Simulation summary

crystal & space group & method & second-largest principal plasma energy ħω_p as a fraction of the largest & flat-surface solar absorptance [%] & light transmittance τ$_{v}$ of a layer of thickness 200 nm under daylight illumination [%] & Q$_{LSP}$ (−ε′/ε″) at 555 nm & reflectivity R(λ = 555 nm) [%] & difference in %R between polarizations (λ = 555 nm) [points] \\
\hline
CoSnSi & F$\bar{4}$3m, no. 216 & r2SCAN & 1 & 48 & 0.00 & 0.00 & 43 & 0 \\